Calculated properties

Calculations on As substituting for Ta (site 2 of 2) in 6R-TaSe2 (R3m) (1 in 8) with rVV10 yield a lattice constant a of 3.556 Å, a lattice constant c of 38.35 Å, a mean distance from the doped site to its 6 nearest neighbours of 2.806 Å and a change in volume per atom of 2.844 %.

With DFT (PBEsol), we obtain for the (10$\bar{1}$0) surface plane of intermetallic Zr$_{6}$VGa$_{2}$ (P$\bar{6}$2m) (19.6 Å film) a mean distance to the nearest neighbour of 2.767 Å, a distance between the film's outermost nuclei of 17.73 Å and a shortest distance between two atoms of 2.636 Å.

With r2SCAN+SOC, we obtain for Ga on the Ir site ($\mathrm{Ga_{Ir}}$) in post-perovskite CaIrO$_{3}$ (1 in 6) a density of states within about 0.4 eV of the Fermi level of 0.416 states/eV per atom.

With DFT (PBEsol), we obtain for a neutral Ir vacancy (site 2 of 3) in Ir5In3 (Cmmm) (32-atom cell) a density of states within about 0.4 eV of the Fermi level of 0.905 states/eV per atom.